{"formula": "the gas-phase ligand exchange MoO2I2 + Al(CH3)2Cl → MoO2ClI + Al(CH3)2I", "xc": "PBE0-D3(BJ)//ωB97X-D3(BJ)", "remark": "not checked against measurements", "reaction enthalpy ΔH_r (298 K) [kJ mol⁻¹]": 13.0}
{"formula": "the gas-phase ligand exchange Ru(CH3)Cp(CO)2 + SiH2Cl2 → RuCpCl(CO)2 + SiH2ClCH3", "xc": "PW6B95-D3(BJ)//ωB97X-D3(BJ)", "remark": "not checked against measurements", "reaction enthalpy ΔH_r (298 K) [kJ mol⁻¹]": -13.5}
{"formula": "the gas-phase silylation WF6 + SiH2Cl2 → W(SiHCl2)F5 + HF", "xc": "PW6B95-D3(BJ)//ωB97X-D3(BJ)", "remark": "not checked against measurements", "reaction enthalpy ΔH_r (298 K) [kJ mol⁻¹]": 151.1}
{"formula": "the gas-phase ligand exchange SiH3N(CH3)2 + Al(C2H5)3 → SiH3CH2CH3 + Al(N(CH3)2)(C2H5)2", "xc": "ωB97M-V//ωB97X-D3(BJ)", "remark": "not checked against measurements", "reaction enthalpy ΔH_r (298 K) [kJ mol⁻¹]": -52.0, "Gibbs free energy of reaction at 100 °C and 1 bar [kJ mol⁻¹]": -51.0, "Gibbs free energy of reaction at 200 °C and 1 bar [kJ mol⁻¹]": -51.2, "Gibbs free energy of reaction at 300 °C and 1 bar [kJ mol⁻¹]": -51.4, "Gibbs free energy of reaction at 400 °C and 1 bar [kJ mol⁻¹]": -51.7}